{"compound": "Pb2BaCs3F9", "space_group": "P-3m1", "method": "r2SCAN shifted to the HSE06 gap", "refractive index n (λ → ∞)": 1.60, "optical dielectric constant": 2.56, "real refractive index (589 nm)": 1.62, "double refraction at long wavelengths": 0.002, "Δn at 589 nm": 0.003, "Abbe value": 37}
{"compound": "CoInSn", "space_group": "F-43m", "method": "r²SCAN", "L* value": 78, "a*": 3, "b* coordinate in CIELAB colour space": -5, "CIELAB chroma C*": 6}
{"compound": "MgCe2Rb2S6", "space_group": "C2/m", "method": "HSE", "calculated E_gap [eV]": 2.53}
{"compound": "Ba2SeF2", "space_group": "Fddd", "method": "r2SCAN+rVV10", "average volume of barium atoms by Bader partitioning [Å³]": 26.4, "average volume of selenium atoms by Bader partitioning [Å³]": 45.4, "average volume of fluorine atoms by Bader partitioning [Å³]": 15.7}